PBEsol gives NbTiN2 (P4/nmm) (on the lattice of HfTiN2) an average nearest-neighbor distance of 2.139 Å and an average distance from the Nb site to its 6 nearest neighbors of 2.207 Å.

PBEsol gives wurtzite InN (P63mc) (+3.6% uniaxial strain along [11-20], other dimensions held) an average nearest-neighbor distance of 2.176 Å, a shortest center-to-vertex distance in the In coordination polyhedron of 2.176 Å and a maximum distance from In to its first-shell neighbors of 2.184 Å.

PBEsol predicts that In3STe2 (P-3m1) (on the lattice of Pb3STe2) has an average nearest-neighbor distance of 3.029 Å and an average distance from the In site to its 6 nearest neighbors of 3.136 Å.

PBEsol predicts that Cs2PbCl6 (Fm-3m) (+2.4% biaxial strain in the (001) plane, other dimensions held) has an average nearest-neighbor distance of 2.806 Å, a shortest center-to-vertex distance in the Cs coordination polyhedron of 3.730 Å and a maximum distance from Cs to its first-shell neighbors of 3.773 Å.

r²SCAN gives cubic Li3Sb (-2.25% uniaxial strain along [111], other dimensions held) an average nearest-neighbor distance of 2.759 Å and a maximum distance from Sb to its first-shell neighbors of 2.818 Å.

PBEsol gives SrZn5 (P6/mmm) (on the lattice of SrAg5) an average nearest-neighbor distance of 2.877 Å and an average first-shell bond length around the Zn site of 2.806 Å.

r²SCAN gives rock-salt CsF (Fm-3m) (-3% biaxial strain in the (001) plane, other dimensions held) an average nearest-neighbor distance of 2.917 Å, a shortest center-to-vertex distance in the F coordination polyhedron of 2.917 Å and a maximum distance from F to its first-shell neighbors of 3.007 Å.

PBEsol gives zinc-blende AlAs (F-43m) (+1.6% uniaxial strain along [001], other dimensions held) an average nearest-neighbor distance of 2.473 Å, a shortest center-to-vertex distance in the As coordination polyhedron of 2.473 Å and a maximum distance from As to its first-shell neighbors of 2.473 Å.

PBEsol gives LiGa2Sn (Fm-3m) (on the lattice of LiAg2Sn) an average nearest-neighbor distance of 2.836 Å and an average distance from the Ga site to its 8 nearest neighbors of 2.836 Å.

PBEsol gives rock-salt PbSe (Fm-3m) (-2.4% biaxial strain in the (001) plane, other dimensions held) an average nearest-neighbor distance of 2.976 Å, a shortest center-to-vertex distance in the Pb coordination polyhedron of 2.976 Å and a maximum distance from Pb to its first-shell neighbors of 3.049 Å.

PBEsol predicts that TiRu2Al (Fm-3m) (on the lattice of TiNi2Al) has an average nearest-neighbor distance of 2.524 Å and an average distance from the Ru site to its 8 nearest neighbors of 2.524 Å.

PBEsol gives TiNiGe (F-43m) (on the lattice of TiNiSn) an average nearest-neighbor distance of 2.542 Å and an average distance from the Ge site to its 4 nearest neighbors of 2.542 Å.